Calculated properties

r2SCAN meta-GGA predicts that V3Sn (#223) has an arithmetic mean of the phonon frequencies of 197 cm⁻¹, an equivalent Debye temperature for the first phonon frequency moment of 377 K, a largest phonon band gap of 0 cm⁻¹, an energy of zero-point lattice vibrations of 36.6 meV/atom and a mass-specific isochoric heat capacity at 298 K of 0.339 kJ/(kg K). Experiment gives it a Debye temperature of 347 K (A15).

r2SCAN+rVV10 predicts that CsAu3Se2 (P-3m1) has an average phonon frequency of the Cs atoms of 52 cm⁻¹, an average phonon frequency of the Au atoms of 69 cm⁻¹ and an average phonon frequency of the Se atoms of 164 cm⁻¹.

r2SCAN meta-GGA gives FePt2O6 (#162) an average phonon frequency of the Fe atoms of 176 cm⁻¹, an average phonon frequency of the Pt atoms of 197 cm⁻¹ and an average phonon frequency of the O atoms of 469 cm⁻¹.

r2SCAN+rVV10 gives Sc3AsTe3 (#11) an average phonon frequency of the Sc atoms of 187 cm⁻¹, an average phonon frequency of the As atoms of 159 cm⁻¹ and an average phonon frequency of the Te atoms of 104 cm⁻¹.

r2SCAN meta-GGA gives Ti2VC2 (C2/m) an average phonon frequency of the Ti atoms of 290 cm⁻¹, an average phonon frequency of the V atoms of 263 cm⁻¹ and an average phonon frequency of the C atoms of 601 cm⁻¹.

r2SCAN meta-GGA gives ThNCl (P4/nmm) an average phonon frequency of the Th atoms of 124 cm⁻¹, an average phonon frequency of the N atoms of 480 cm⁻¹ and an average phonon frequency of the Cl atoms of 153 cm⁻¹.

r2SCAN+rVV10 gives KCdSb (#129) an average phonon frequency of the K atoms of 110 cm⁻¹, an average phonon frequency of the Cd atoms of 84 cm⁻¹ and an average phonon frequency of the Sb atoms of 95 cm⁻¹.

r2SCAN meta-GGA predicts that SrCu(SeO3)2 (C2/c) has an average phonon frequency of the Sr atoms of 124 cm⁻¹, an average phonon frequency of the Cu atoms of 211 cm⁻¹, an average phonon frequency of the Se atoms of 254 cm⁻¹ and an average phonon frequency of the O atoms of 428 cm⁻¹.

r2SCAN meta-GGA gives Tb2Ni2Al (#71) an average phonon frequency of the Tb atoms of 93 cm⁻¹, an average phonon frequency of the Ni atoms of 137 cm⁻¹ and an average phonon frequency of the Al atoms of 256 cm⁻¹.

r2SCAN meta-GGA predicts that ZnAlAsS (#160) has an average phonon frequency of the Zn atoms of 138 cm⁻¹, an average phonon frequency of the Al atoms of 322 cm⁻¹, an average phonon frequency of the As atoms of 185 cm⁻¹ and an average phonon frequency of the S atoms of 257 cm⁻¹.

r2SCAN+U predicts that BaV(PO4)2 (#12) has an average phonon frequency of the Ba atoms of 88 cm⁻¹, an average phonon frequency of the V atoms of 334 cm⁻¹, an average phonon frequency of the P atoms of 633 cm⁻¹ and an average phonon frequency of the O atoms of 504 cm⁻¹.

r2SCAN meta-GGA predicts that Na2Ti2As2O (#139) has an arithmetic mean of the phonon frequencies of 209 cm⁻¹, an equivalent Debye temperature for the first phonon frequency moment of 401 K, a largest phonon band gap of 73 cm⁻¹, an energy of zero-point lattice vibrations of 38.9 meV/atom and a mass-specific isochoric heat capacity at 298 K of 0.513 kJ/(kg K).